Computed values

Within PBEsol ΔSCF on r2SCAN+rVV10 geometries, a surface Ga atom (bonded to 3 N, and to 2 F of the adsorbate; 1.8 Å below the adsorbate-free surface's top heavy atom) beside reacted MoF6 (turned into F6MoO (with O from the slab, on Ga)) on GaN(0001) with 0.75 ML OH and 0.25 ML H2O together capping every top Ga atom (adsorbate coverage of 0.95 per nm²) (remark: its lab check passed, but had no case like this; the slab has an unscreened polarization field; the surface is metastable, as it has a lower form; the slab's own field lowers the top's lines by roughly 0.2 eV against the substrate's; its calibration, in a metal, may not carry over; other products may be lower) is found to have an EB(Ga 2p3/2) (adsorbate-free surface E_vac = 0, calibrated to one experimental line) of 1122.43 eV.
A surface Ga atom (bonded to 4 O, and to S of the adsorbate; 1.9 Å below the adsorbate-free surface's top heavy atom) beside the adsorbed product of the step OH* + H2S → SH* + H2O on hydroxylated β-Ga2O3(010) at a terminal OH coverage of 5.8 nm⁻² and a bridging OH coverage of 5.8 nm⁻² (adsorbate coverage of 0.73 per nm²) was studied in r2SCAN ΔSCF on r2SCAN+rVV10 geometries (remark: its lab check passed, but had no case like this; its calibration, in a metal, may not carry over; the product may have lower forms), where its EB(Ga 2p3/2) (adsorbate-free surface E_vac = 0, calibrated to one experimental line) equals 1122.57 eV.
Within PBEsol ΔSCF on r2SCAN+rVV10 geometries, a surface Ga atom (bonded to 3 As, and to N of the adsorbate; 0.2 Å below the adsorbate-free surface's top heavy atom; one of 2 alike) beside intact adsorbed Zr(NMe2)4 on clean (110) surface of GaAs (adsorbate coverage of 0.74 per nm²) (remark: its lab check passed, but had no case like this; its calibration, in a metal, may not carry over) is found to have an EB(Ga 2p3/2) (adsorbate-free surface E_vac = 0, calibrated to one experimental line) of 1121.63 eV.